Calculated properties

the aqueous cleavage of the Ga-N bond of GaF2(H2O)-NHGa(OH)2(H2O) (a cluster model of GaN) by H2O2 (keeping its O-O bond), 3 further explicit waters, etchant at 1 mol/L, a path on which the metal first binds the new group
functional: r2SCAN-D4/SMD//B3LYP-D4
remark: this method missed its lab check; the change with temperature is unreliable; the metal has fewer neighbors than in many solids, so may react far more easily than its film; the metal may hold too few waters; ωB97M-V's barriers on metals are below measured ones; forms with a further bridge, which can be much lower, were left out
log10 of the Eyring rate per bond in s⁻¹ (80 °C, 1 mol/L of etchant): 1.8

splitting of the silicon model compound SiH₂(SiH₃)-SiH₃ at the Si-Si bond by HF in water, associative path, 1 extra explicit water, 1 M etchant
functional: r2SCAN-D4/SMD//B3LYP-D4
remark: this method missed its lab check; the change with temperature is unreliable
log10 of the Eyring rate per bond in s⁻¹ (80 °C, 1 mol/L of etchant): -10.4

F⁻-induced Sc–N bond scission in the ScN model cluster ScF₂(H₂O)-NHSc(OH)₂(H₂O) in water, 3 additional explicit waters, etchant concentration 1 mol/L, via initial coordination of the entering group to the metal
functional: PBE0-D3(BJ)/SMD//B3LYP-D4
remark: this method missed its lab check; the change with temperature is unreliable; the metal has fewer neighbors than in many solids, so may react far more easily than its film; the metal may hold too few waters; ωB97M-V's barriers on metals are below measured ones; forms with a further bridge, which can be much lower, were left out
log10 of the Eyring rate per bond in s⁻¹ (80 °C, 1 mol/L of etchant): 5.2

aqueous Si-O scission with H₂O₂ as the etching species (no O-O cleavage, SiF₃-OSi(OH)₃ cluster for SiO₂), associative pathway, 3 additional explicit waters, etchant concentration 1 mol/L
functional: r2SCAN-D4/SMD//B3LYP-D4
remark: this method missed its lab check; the change with temperature is unreliable
log10 of the Eyring rate per bond in s⁻¹ (80 °C, 1 mol/L of etchant): 4.4

wet-etch step in which HF and H₃O⁺ in water jointly break the Ge-O bond of the GeO₂ cluster model Ge(OGeH₃)(OH)₂-OGeH₃, 3 extra explicit H2O, [preassociated etchant] = 1 M, associative mechanism
functional: ωB97M-V/C-PCM//B3LYP-D4
remark: this method missed its lab check; the change with temperature is unreliable
log10 of the Eyring rate per bond in s⁻¹ (80 °C, 1 mol/L of preassociated etchant): 5.5

aqueous Si-N scission with OH⁻ as the etching species (SiF₃-NHBH₂ cluster for SiBN), associative pathway, 3 additional explicit waters, etchant concentration 1 mol/L
functional: DLPNO-CCSD(T)/CBS//B3LYP-D4 plus ωB97M-V/SMD solvation
remark: this method missed its lab check; the change with temperature is unreliable; ωB97M-V's Si-N barriers are far below those from measured etch rates
log10 of the Eyring rate per bond in s⁻¹ (80 °C, 1 mol/L of etchant): -2.2

Ge–Ge bond cleavage in Ge(GeH₃)₂(OH)-GeH₃ (Ge cluster model) by H2O, assisted by NH₃, in aqueous solution, associative pathway, 3 additional explicit waters, etchant concentration 1 mol/L
functional: ωB97M-V/C-PCM//B3LYP-D4
remark: this method missed its lab check; the change with temperature is unreliable; ωB97M-V's barriers for Ge and SiGe are far above those from measured etch rates
log10 of the Eyring rate per bond in s⁻¹ (80 °C, 1 mol/L of etchant): -6.5

wet acid-etch step hydrolysing the Hf-O bond of Hf(OSiH₃)₂(OH)-OSiH₃, a cluster model of Hf silicate, with H₃O⁺ in water, 3 extra explicit H2O, [etchant] = 1 M, hydrolysis pathway
functional: ωB97M-V/C-PCM//B3LYP-D4
remark: this method missed its lab check; the change with temperature is unreliable; the metal has fewer neighbors than in many solids, so may react far more easily than its film; the metal may hold too few waters; ωB97M-V's barriers on metals are below measured ones; forms with a further bridge, which can be much lower, were left out
log10 of the Eyring rate per bond in s⁻¹ (80 °C, 1 mol/L of etchant): 5.4
log10 of the Eyring rate per bond in s⁻¹ (160 °C, 1 mol/L of etchant): 6.7

aqueous cleavage of the Ga-O bond of Ga(OH)2(H2O)-OZn(OH)(H2O)2 (a cluster model of an oxide of In, Ga, Zn or Sn, such as IGZO or ITO) by water, 3 extra explicit H2O, pure water, hydrolysis reaction
functional: PBE0-D3(BJ)/SMD//B3LYP-D4
remark: this method missed its lab check; the change with temperature is unreliable; the metal has fewer neighbors than in many solids, so may react far more easily than its film; the metal may hold too few waters; ωB97M-V's barriers on metals are below measured ones; forms with a further bridge, which can be much lower, were left out
log10 of the Eyring rate per bond in s⁻¹ (80 °C, in pure water): 5.9
log10 of the Eyring rate per bond in s⁻¹ (160 °C, in pure water): 6.0

aqueous oxidation of the Si-Si bond of SiH(OSiH3)(SiH3)-SiH3 (a cluster model of silicon's native oxide) by H2O2 with F⁻, 1 mol dm⁻³ preassociated etchant, 3 further water molecules treated explicitly, oxidation in more than one elementary step
functional: r2SCAN-D4/SMD//B3LYP-D4
remark: this method missed its lab check; the change with temperature is unreliable
log10 of the Eyring rate per bond in s⁻¹ (80 °C, 1 mol/L of preassociated etchant): 4.8

Ga-N bond breaking by acid hydrolysis (H₃O⁺, aqueous) in the Ga(OH)F(H₂O)-NHGa(OH)₂(H₂O) cluster model of GaN, 3 extra explicit H2O, [etchant] = 1 M, hydrolysis pathway
functional: r2SCAN-D4/SMD//B3LYP-D4
remark: this method missed its lab check; the change with temperature is unreliable; the metal has fewer neighbors than in many solids, so may react far more easily than its film; the metal may hold too few waters; ωB97M-V's barriers on metals are below measured ones; forms with a further bridge, which can be much lower, were left out
log10 of the Eyring rate per bond in s⁻¹ (80 °C, 1 mol/L of etchant): 2.2
log10 of the Eyring rate per bond in s⁻¹ (160 °C, 1 mol/L of etchant): 4.3

aqueous-phase oxidation of Si(GeH₃)(OH)₂-GeH₃ (a model cluster for SiGe) with H₂O₂ at the Si-Ge bond, 6 more waters included explicitly, 1 mol dm⁻³ etchant, oxidation proceeds stepwise
functional: LC-ωPBE-D3(BJ)/SMD//B3LYP-D4
remark: this method missed its lab check; the change with temperature is unreliable; ωB97M-V's barriers for Ge and SiGe are far above those from measured etch rates
log10 of the Eyring rate per bond in s⁻¹ (80 °C, 1 mol/L of etchant): -3.9

aqueous-phase scission of the aluminum–nitrogen bond in AlF₂(H₂O)-NHAl(OH)₂(H₂O) (a molecular model for AlN) by HF, 3 additional explicit waters, etchant concentration 1 mol/L, via initial coordination of the entering group to the metal
functional: r2SCAN-D4/SMD//B3LYP-D4
remark: this method missed its lab check; the change with temperature is unreliable; the metal has fewer neighbors than in many solids, so may react far more easily than its film; the metal may hold too few waters; ωB97M-V's barriers on metals are below measured ones; forms with a further bridge, which can be much lower, were left out
log10 of the Eyring rate per bond in s⁻¹ (80 °C, 1 mol/L of etchant): 6.2

reaction in which HF₂⁻, accompanied by NH₄⁺, splits the Si–N bond of the silicon nitride model fragment Si(NH₂)(OH)₂-N(SiH₃)₂ in an aqueous medium, 3 extra explicit H2O, [preassociated etchant] = 1 M, associative mechanism
functional: r2SCAN-D4/SMD//B3LYP-D4
remark: this method missed its lab check; the change with temperature is unreliable; probably overstates the barrier, as another protonated group would leave first; ωB97M-V's Si-N barriers are far below those from measured etch rates
log10 of the Eyring rate per bond in s⁻¹ (80 °C, 1 mol/L of preassociated etchant): 7.8

aqueous-phase rupture of the Ti–N linkage in TiF₃-NH₂, a molecular model of surface-oxidised titanium nitride, by water alone, 3 extra explicit H2O, pure water, hydrolysis reaction
functional: DLPNO-CCSD(T)/CBS//B3LYP-D4 plus ωB97M-V/SMD solvation
remark: this method missed its lab check; the change with temperature is unreliable; the metal has fewer neighbors than in many solids, so may react far more easily than its film; the metal may hold too few waters; ωB97M-V's barriers on metals are below measured ones
log10 of the Eyring rate per bond in s⁻¹ (80 °C, in pure water): 5.1
log10 of the Eyring rate per bond in s⁻¹ (160 °C, in pure water): 6.4

Si-Si bond oxidation by H₂O₂ in water (silicon cluster model Si(SiH₃)(OH)₂-SiH₃), 1 extra explicit H2O, 1 M etchant, multistep oxidation
functional: r2SCAN-D4/SMD//B3LYP-D4
remark: this method missed its lab check; the change with temperature is unreliable
log10 of the Eyring rate per bond in s⁻¹ (80 °C, 1 mol/L of etchant): -2.3

HF₂⁻-mediated In–O bond cleavage in the In(OH)₂(H₂O)-OSi(OH)₃ cluster model of indium silicate in aqueous solution, 3 additional explicit waters, etchant concentration 1 mol/L, via initial coordination of the entering group to the metal
functional: LC-ωPBE-D3(BJ)/SMD//B3LYP-D4
remark: this method missed its lab check; the change with temperature is unreliable; the metal has fewer neighbors than in many solids, so may react far more easily than its film; the metal may hold too few waters; ωB97M-V's barriers on metals are below measured ones; forms with a further bridge, which can be much lower, were left out
log10 of the Eyring rate per bond in s⁻¹ (80 °C, 1 mol/L of etchant): 7.7

aqueous reaction of water with the AlN model cluster AlCl₂(H₂O)-NH₂ that breaks the Al–N bond, 3 extra explicit H2O, pure water, hydrolysis reaction
functional: PBE0-D3(BJ)/SMD//B3LYP-D4
remark: this method missed its lab check; the change with temperature is unreliable; the metal has fewer neighbors than in many solids, so may react far more easily than its film; the metal may hold too few waters; ωB97M-V's barriers on metals are below measured ones
log10 of the Eyring rate per bond in s⁻¹ (80 °C, in pure water): 7.0
log10 of the Eyring rate per bond in s⁻¹ (160 °C, in pure water): 6.8

B-O bond-breaking reaction of water with the borosilicate glass model B(OH)₂-OSi(OH)₃ in aqueous solution, 6 additional explicit water molecules, pure water, associative mechanism
functional: PBE0-D3(BJ)/SMD//B3LYP-D4
remark: this method missed its lab check; the change with temperature is unreliable
log10 of the Eyring rate per bond in s⁻¹ (80 °C, in pure water): 5.8
log10 of the Eyring rate per bond in s⁻¹ (160 °C, in pure water): 5.2

Sc-N bond breaking by acid hydrolysis (H₃O⁺, aqueous) in the ScCl₂(H₂O)-NHSc(OH)₂(H₂O) cluster model of ScN, 3 extra explicit H2O, [etchant] = 1 M, hydrolysis pathway
functional: ωB97M-V/C-PCM//B3LYP-D4
remark: this method missed its lab check; the change with temperature is unreliable; the metal has fewer neighbors than in many solids, so may react far more easily than its film; the metal may hold too few waters; ωB97M-V's barriers on metals are below measured ones; forms with a further bridge, which can be much lower, were left out
log10 of the Eyring rate per bond in s⁻¹ (80 °C, 1 mol/L of etchant): 1.9
log10 of the Eyring rate per bond in s⁻¹ (160 °C, 1 mol/L of etchant): 3.7

aqueous H₂F₃⁻ cleavage of the Si-O bond of Si(OH)₂-O in a Si(OH)₂O(SiH₂O)₄ ring cluster for SiO₂, associative pathway, 3 additional explicit waters, etchant concentration 1 mol/L
functional: LC-ωPBE-D3(BJ)/SMD//B3LYP-D4
remark: this method missed its lab check; the change with temperature is unreliable
log10 of the Eyring rate per bond in s⁻¹ (80 °C, 1 mol/L of etchant): 4.3

water attack on the Si-O bond of Si(CH₂SiH₃)(OH)₂-OSiH₃ that cleaves it with H₃PO₄ assistance, in aqueous solution (cluster model of a low-k dielectric or silane monolayer), associative pathway, 3 additional explicit waters, etchant concentration 1 mol/L
functional: ωB97M-V/C-PCM//B3LYP-D4
remark: this method missed its lab check; the change with temperature is unreliable
log10 of the Eyring rate per bond in s⁻¹ (80 °C, 1 mol/L of etchant): -4.3
log10 of the Eyring rate per bond in s⁻¹ (160 °C, 1 mol/L of etchant): -3.2

Ti-O bond breaking by acid hydrolysis (H₃O⁺, aqueous) in the Ti(OH)₃-OTi(OH)₃ cluster model of TiO₂, 6 extra explicit H2O, [etchant] = 1 M, hydrolysis pathway
functional: PBE0-D3(BJ)/SMD//B3LYP-D4
remark: this method missed its lab check; the change with temperature is unreliable; the metal has fewer neighbors than in many solids, so may react far more easily than its film; the metal may hold too few waters; ωB97M-V's barriers on metals are below measured ones; forms with a further bridge, which can be much lower, were left out
log10 of the Eyring rate per bond in s⁻¹ (80 °C, 1 mol/L of etchant): 5.4
log10 of the Eyring rate per bond in s⁻¹ (160 °C, 1 mol/L of etchant): 5.1

the aqueous cleavage of the Si-O bond of Si(NH2)2(OH)-OSiH3 (a cluster model of silicon oxynitride) by HF with HCl, 3 further explicit waters, etchant at 1 mol/L, its parts already together, associative path
functional: ωB97M-V/C-PCM//B3LYP-D4
remark: this method missed its lab check; the change with temperature is unreliable; probably overstates the barrier, as another protonated group would leave first; another path, with a much lower barrier, may be taken instead
log10 of the Eyring rate per bond in s⁻¹ (80 °C, 1 mol/L of preassociated etchant): 7.9